DFT results

Mg₃Y₃RhAgCu (P3), neutral V_{Mg} defect, periodic cell with 27 atoms; r2SCAN meta-GGA; density of states within about 0.4 eV of the Fermi level: 0.719 states/eV per atom